monoclinic Na2MgSiSe4(110) (space group No. 5); DFT-r2SCAN; surface energy: 0.3 J/m2
pyrochlore samarium zirconate; DFT-r2SCAN; volume: 14 Å³/atom
rhombohedral CsRb3MgI6 (space group No. 167); DFT-HSE06; calculated least direct gap: 4.40 eV
NiRuSbTe3 (space group P21); DFT-r2SCAN; density: 8.29 g/cm³; energy above competing phases: 88 meV/atom; cohesive energy: 3.62 eV/atom; states at Fermi level: 0.23 per eV per atom
calcite CaCO3 (space group R-3c); DFT-HSE06; calculated least direct gap: 7.32 eV
triclinic Ba8Sr7Ca8EuMo8O48 (space group No. 1); DFT-r2SCAN; volume: 14 Å³/atom
triclinic Lu11Y11Ag2O36 (space group No. 1); DFT-r2SCAN; shear modulus: 61 GPa; Young's modulus: 160 GPa
monoclinic LiYMgB2N4 (space group No. 10); DFT-r2SCAN; volume: 13 Å³/atom